First-principles data

## Rb3OsCl8 in P63mc, hexagonal
r²SCAN+rVV10 results
formation energy from the elements: -1.5 eV atom⁻¹